Crystal & Case & Method & Remark & Segregation energy from the ninth atomic layer to the third atomic layer (negative if favourable) [eV] & Segregation energy from the ninth atomic layer to the fifth atomic layer (negative if favourable) [eV] & Segregation energy from the ninth atomic layer to the seventh atomic layer (negative if favourable) [eV] \\
\hline
bare (001) face of GaAs with the β-type centered (4×4) reconstruction & neutral In atom on Ga's site, periodic surface cell, 1.28 nm² & rev-vdW-DF2//r2SCAN+rVV10 & r2SCAN+rVV10 missed its lab check & -0.22 & -0.03 & -0.04 \\
H-covered InP(001), 2×2 reconstructed & neutral S atom on P's site, every dimer bearing a single H, lateral cell area of 1.39 nm² & rev-vdW-DF2//r2SCAN+rVV10 & r2SCAN+rVV10 missed its lab check & -0.33 & -0.12 & -0.06 \\
clean GaAs(001)-c(4×4)β & neutral Si atom on Ga's site, 1.28 nm² cell & r2SCAN+rVV10 & this method missed its lab check & -0.82 & -0.32 & -0.17 \\